First-principles data

r2SCAN meta-GGA predicts that SrMnN₃ in Cmcm has an interband imaginary permittivity ε″ at 0.5 eV of 23, an interband imaginary permittivity ε″ at 0.75 eV of 22, an interband imaginary permittivity ε″ at 1 eV of 10, an interband imaginary permittivity ε″ at 1.25 eV of 14, an interband imaginary permittivity ε″ at 1.5 eV of 13 and an interband imaginary permittivity ε″ at 2 eV of 15.
r2SCAN meta-GGA predicts that LaY₃B₂₄ in Cmmm has an interband imaginary permittivity ε″ at 0.5 eV of 27, an interband imaginary permittivity ε″ at 0.75 eV of 6.4, an interband imaginary permittivity ε″ at 1 eV of 2.8, an interband imaginary permittivity ε″ at 1.25 eV of 1.5, an interband imaginary permittivity ε″ at 1.5 eV of 1.0 and an interband imaginary permittivity ε″ at 2 eV of 0.98.
r2SCAN+rVV10 gives Ni₅SbSe₂ in I4/mmm an interband imaginary permittivity ε″ at 0.5 eV of 30, an interband imaginary permittivity ε″ at 0.75 eV of 32, an interband imaginary permittivity ε″ at 1 eV of 29, an interband imaginary permittivity ε″ at 1.25 eV of 26, an interband imaginary permittivity ε″ at 1.5 eV of 27 and an interband imaginary permittivity ε″ at 2 eV of 18.
r2SCAN meta-GGA gives Ca3Cu7Ge4 in Imm2 an interband imaginary permittivity ε″ at 3 eV of 12 and an interband imaginary permittivity ε″ at 5 eV of 6.8.